DFT results

HSE06 gives Er_{Si} in beta-silicon nitride (charge state -1) (remark: its small supercell probably lowers the symmetry) an on-site spring constant k_min of erbium in the most compliant direction of 22.4 eV/Å², an intermediate principal on-site spring constant k_mid of erbium of 27.6 eV/Å² and an on-site force constant of Er along the stiffest direction of 33.9 eV/Å².
PBEsol gives Er on Ga's site in ZnInGaO4 (R3m) (ordered model, neutral) an on-site spring constant k_min of erbium in the most compliant direction of 18.3 eV/Å², an intermediate principal on-site spring constant k_mid of erbium of 23.1 eV/Å² and an on-site force constant of Er along the stiffest direction of 23.1 eV/Å².
r²SCAN predicts that Er_{Si} in 4H-silicon carbide (4H, Si(k) site, q = -1) has an on-site spring constant k_min of erbium in the most compliant direction of 20.9 eV/Å², an intermediate principal on-site spring constant k_mid of erbium of 24.1 eV/Å² and an on-site force constant of Er along the stiffest direction of 24.1 eV/Å².
HSE06 gives an Er dopant on an In site in cubic InP (F-43m, cubic) (neutral) an onsite force constant Φii of the erbium atom along any direction of 10.4 eV/Å².
HSE06 predicts that Er_{Si} in zinc-blende GeSi (ordered model, q = +1, Er relaxed off-site) (remark: rough, as its electronic state depends on the k-points) has an on-site spring constant k_min of erbium in the most compliant direction of 4.6 eV/Å², an intermediate principal on-site spring constant k_mid of erbium of 7.1 eV/Å² and an on-site force constant of Er along the stiffest direction of 14.0 eV/Å².